{"formula": "tetragonal Ca2O6SnTi", "sg": "P4/mmm", "xc": "DFT (LDA)", "elastic constant C33 [GPa]": 360.9, "elastic constant C44 [GPa]": 81.83}
{"formula": "hexagonal Mn3Sn2Ti3", "sg": "P-6m2", "case": "+0.5% uniaxial strain along [0001]", "xc": "DFT (PBE)", "remark": "doubtful", "volume [Å³/atom]": 16.5}
{"formula": "monoclinic Ag3O4V", "sg": "C2/c", "case": "-1.5% biaxial strain in the (001) plane", "xc": "DFT (PBE)", "mean electron effective mass [m_e]": 1.42}
{"formula": "CuPt-ordered As2GaIn", "case": "+4.5% biaxial strain in the (0001) plane", "xc": "HSEsol", "remark": "doubtful: the step to a band edge, which was taken from another method's bands, may not hold here", "computed smallest direct gap [eV]": 0.425, "experimental value": "Ga0.5In0.5As (alloy, F-43m): band gap 0.72 eV (polycrystal, 300 K, direct, n = 5e16 to 2.5e18 cm-3, photoconductivity)"}
{"formula": "trigonal HfSe8Zr3", "sg": "P-3m1", "case": "+1.6% biaxial strain in the (0001) plane", "xc": "HSE06+D3(BJ)-ATM", "remark": "doubtful: the step to a band edge, which was taken from another method's bands, may not hold here", "computed band gap [eV]": 0.74}
{"formula": "C14 HfFe2", "sg": "P63/mmc", "case": "at 10 GPa", "xc": "DFT (PBE)", "density of states within about 0.4 eV of the Fermi level [states/eV per atom]": 0.952, "spin polarisation near the Fermi level [%]": -8.49, "largest spin moment on one atom [μB]": 1.617}
{"formula": "rhombohedral LuO6Y3", "sg": "R3", "case": "+3.6% biaxial strain in the (0001) plane", "xc": "hybrid DFT (HSE06)", "computed smallest direct gap [eV]": 5.308}
{"formula": "orthorhombic C5Nb4Ta", "sg": "Amm2", "xc": "DFT (r2SCAN)", "volume [Å³/atom]": 11.6}
{"formula": "cubic AlNb4Te8", "sg": "F-43m", "case": "+3% biaxial strain in the (111) plane", "xc": "DFT (PBE)", "density of states within about 0.4 eV of the Fermi level [states/eV per atom]": 0.540}
{"formula": "monoclinic Mg2N4SiSn", "sg": "C2", "case": "at 4 GPa", "xc": "DFT (PBE)", "mean electron effective mass [m_e]": 0.26}
{"formula": "trigonal C4Si2Ti3V3", "sg": "P3m1", "xc": "SevenNet-l3i5 (machine-learned potential)", "formation energy [eV/atom]": -0.75}
{"formula": "monoclinic Cu2InO4Sc", "sg": "C2/m", "case": "-1.5% biaxial strain in the (010) plane", "xc": "DFT (LDA)", "energy relative to the unstrained cell [meV/atom]": 5.787, "mean in-plane stress, positive in tension [GPa]": -4.812}
{"formula": "ClPPbTa", "case": "2D sheet", "xc": "DFT (r2SCAN)", "density of states within about 0.2 eV of the Fermi level [states/eV per atom]": 0.294}
{"formula": "monoclinic MoSi8Ti4W3", "sg": "Pm", "case": "+1.6% biaxial strain in the (010) plane, other dimensions held", "xc": "DFT (r2SCAN)", "density of states within about 0.4 eV of the Fermi level [states/eV per atom]": 0.608, "energy relative to the unstrained cell [meV/atom]": 9.941, "mean in-plane stress, positive in tension [GPa]": 6.597}
{"formula": "trigonal AlAs3GaIn", "sg": "P3m1", "case": "-0.75% uniaxial strain along [11-20]", "xc": "PBEsol0", "computed smallest direct gap [eV]": 1.219}
{"formula": "BiInSe3", "case": "sheet", "xc": "SCAN", "remark": "doubtful", "ionization energy [eV]": 5.91}